Calculated properties

orthorhombic Fe7Pt (space group Cmmm) ((010) in-plane biaxial strain of -1%) was studied in PBEsol, where its net magnetic moment μ equals 2.06 μB/atom.
Within PBEsol+D3(BJ), B2PSb (space group I-42d) (on the lattice of B2PAs) is found to have a calculated lowest direct bandgap of 0.810 eV.
Within HSE06+D3, W3S2Se4 (space group P3m1) (+1.5% uniaxial strain along [11-20], other dimensions held) is found to have a calculated energy band gap of 1.06 eV.
hexagonal MoCu5 (space group P-62m) was studied in PBEsol, where its C33 equals 318.6 GPa, its C44 equals 51.44 GPa, its polycrystalline Poisson's ratio ν (Hill average) equals 0.348, its polycrystalline longitudinal sound velocity equals 5.352 km/s, its vt (polycrystal) equals 2.587 km/s and its elastic-constant Debye temperature TD equals 377.1 K.